Calculations on a free-standing wire, 1.35 nm across and running along [110], of cobalt monosilicide (P2_13, #198) (wire stoichiometry Co42Si42, 84 atoms in the 1D unit cell) with RPBE on rescaled r²SCAN geometries yield a largest atomic magnetic moment of 1.27 μB, a lowest atomic magnetic moment (negative if opposed to the largest) of -0.44 μB and a net sum of the atomic magnetic moments (per 84-atom cell) of 10.06 μB.
Calculations on the scission of the Si-N bond of SiF3-NHSiH3 (a Si3N4 model cluster) by OH⁻ in aqueous solution (associative alternative to the lowest reaction path identified, at 1 M etchant with 4 more explicit waters) with r²SCAN-D4/SMD//B3LYP-D4 (remark: this method missed its lab check; ωB97M-V's Si-N barriers are far below those from measured etch rates) yield a Gibbs energy barrier at 25 °C (largest rise from the reactants or any minimum reached first) of 45.5 kJ/mol.
Calculations on As on La's site in rhombohedral LaAlO3 (R-3c) with DFT (r2SCAN) yield a Bader charge of the As atom (defect charge +2) of 2.63 e, a Bader charge of the As atom (defect charge 0) of 1.77 e, a Bader charge of the As atom (defect charge -1) of 1.19 e and a Bader charge of the As atom (defect charge -2) of 0.69 e.
Calculations on Hf at the coincidence interface of Mo(110) with Ru(0001) (one solute atom per 1.05 nm², matched at 15:16 surface cells, rotated by 24.7°, Ru strained by 3% and 0.9%) with DFT-PBEsol (remark: the same calculation in r2SCAN missed its lab check; an idealized interface, with no sites tried inside the Ru) yield a Rice-Wang change in the work of separation per solute atom (negative if embrittling) (solute on the Ru fracture surface) of 0.05 eV.